r2SCAN+rVV10 gives an unsupported (001) nanosheet comprising 6 cationic layers of antipolar Pbca-HfO2 (Miller indices referred to the 10.0 × 5.2 × 5.0 Å cell, unpassivated, 1 Si_Hf per 52 Å² surface cell, dopants in the middle layers) (remark: not checked against measurements) a mean effective coordination number of Si of 4.0, a mean bond length of Si of 1.672 Å, a mean Bader charge of Si of 3.18 e and a mean change in the bond vectors far from the dopants of 0.03 Å.